Simulation summary

Calculations on chlorine replacing oxygen (ClO) in BaNb2O4 [Pbcm, #57] (site 4d at 0.48 0.65 0.25) with r2SCAN with HSE06 band edges yield an unpaired-spin count for q = +1 of 0.00, an unpaired-spin count for q = 0 of 1 and an unpaired-spin count for q = -1 of 0.00. With r2SCAN meta-GGA, we obtain for the (010) surface of BiNi [Cmcm, #63] (Bi termination above Ni) a Δz of surface Bi (positive away from the slab center) of 0.05 Å. Calculations on SrV4O8 [C2/m] with r2SCAN+U yield an energy above hull (E_hull) of 86 meV/atom and a mass density of 3.93 g/cm^3. Calculations on the (11-1) surface of O4VZr [P2/c, #13] (O termination above 2 O, from the bulk band edges) with HSE06 hybrid DFT yield a CBM depth below vacuum of 4.19 eV. With r2SCAN meta-GGA, we obtain for the (10-14) surface of ErNaSe2 [R-3m, #166] (Se termination above NaEr, from the bulk band edges) (remark: 4f levels left out) an ionization potential (IP) of 5.24 eV. Calculations on the (101) surface of Ca2BeSi2O7 [P-421m] (ending in O over Ca, 2 O, Si and BeO) with r2SCAN meta-GGA yield a Δz of surface O (positive away from the slab center) of 0.03 Å. With HSE06 hybrid DFT, we obtain for the (100) surface of F5OSn2 [C2/m, #12] (F termination above F and F, from the bulk band edges) a CBM depth below vacuum of 5.76 eV. Calculations on the (010) surface of In3AsSe2S [Pmn21] (ending in InAs over InS) with r2SCAN+rVV10 yield an E_surf of 0.67 J m-2. With r2SCAN with HSE06 band edges, we obtain for nitrogen replacing selenium (NSe) in chalcopyrite CuGaSe2 [I-42d, #122] a (0/-1) charge transition level above the VBM of 0.05 eV and a (0/-1) charge transition level below the CBM of 1.30 eV. With HSE06 hybrid DFT, we obtain for the (001) surface of AgBi3O10P2 [P1, #1] (Ag termination above O, from the bulk band edges) a CBM depth below vacuum of 2.43 eV. With HSE06 hybrid DFT, we obtain for F on O's site next to Si on Y's site in cubic Y2O3 [Ia-3] (remark: some electrons of Si_Y(-2) may be the host's own) an Eb (positive means attraction) for n-type limit, EF = Ec of 0.71 eV. With r2SCAN+U, we obtain for a random alloy of Ni1.5Mg0.5GeO4 [Fd-3m] a mean atomic volume of 10.0 Å3/atom.